Computed values

| formula | space group | functional | remark | result |
|---|---|---|---|---|
| monoclinic AgHg2InTeSe3 | Cm | LAK | doubtful: it includes the strain energy of another functional's geometry | mixing enthalpy with respect to I-42m AgHg2InSe4 and I-42m AgHg2InTe4 5.808 meV per atom |
| tetragonal InGa2AlAs4 | I-4 | LDA | - | average volume per atom 23 Å3/atom |
| tetragonal Ti5Ir | P4/mmm | GGA-PBEsol | - | resistivity–mean free path product in the basal plane 6.278 10⁻¹⁶ Ω m²; out-of-plane (c-axis) ρλ product 23.22 10⁻¹⁶ Ω m²; νH 0.308; polycrystalline longitudinal sound velocity 5.481 km s⁻¹; isotropic aggregate VS 2.888 km s⁻¹; Debye characteristic temperature from elastic data 382.6 K |
| Sc2AgGa3 | Pmm2 | MACE-MPA-0 (machine-learned potential) | - | average volume per atom 18 Å3/atom |